Calculated properties

[r2SCAN] BaPdAlSi2 (I-4m2): formation enthalpy = -0.5 eV atom⁻¹
[HSE06] orthorhombic Ru2YCP (#63) (remark: doubtful: it includes the strain energy of another functional's geometry): formation enthalpy = -0.8 eV atom⁻¹
[SevenNet-l3i5 (machine-learned potential)] tetragonal Bi4Y5Se (#87): formation enthalpy = -1.1 eV atom⁻¹
[LDA] monoclinic Sb2AsTe2 (#12) (remark: doubtful: it includes the strain energy of another functional's geometry): formation enthalpy = 0.0 eV atom⁻¹
[HSE06] cubic AlCoTaLi (#216) (remark: doubtful: it includes the strain energy of another functional's geometry): formation enthalpy = -0.2 eV atom⁻¹
[PET-OMat-S (machine-learned potential)] Sc2RuZn4 (P4/nmm): formation enthalpy = -0.4 eV atom⁻¹
[PBEsol] rhombohedral PtMo3SeS3Te4 (#160): formation enthalpy = -0.5 eV atom⁻¹
[r2SCAN] Mg6CdZnO8 (C2/m): formation enthalpy = -2.5 eV atom⁻¹
[LDA] K2Na2Zn3CdBi2Sb2 (Cm) (remark: doubtful: it includes the strain energy of another functional's geometry): formation enthalpy = -0.2 eV atom⁻¹
[r2SCAN] rhombohedral Rh3Li2NaS6 (#148): formation enthalpy = -1.0 eV atom⁻¹
[r2SCAN] monoclinic Hf2Y4As5P (#8): formation enthalpy = -1.6 eV atom⁻¹
[BEEF-vdW] orthorhombic AlTi3N (#63): formation enthalpy = -1.0 eV atom⁻¹
[r2SCAN] tetragonal CdNa2SiSe4 (#121): formation enthalpy = -0.9 eV atom⁻¹
[LDA] triclinic InKIBr2 (#1) (remark: doubtful: it includes the strain energy of another functional's geometry): formation enthalpy = -1.3 eV atom⁻¹
[RPA@r2SCAN] orthorhombic Ga2BN3 (#38): formation enthalpy = -0.5 eV atom⁻¹
[HSE06] KInTe2 (I4/mcm): formation enthalpy = -0.8 eV atom⁻¹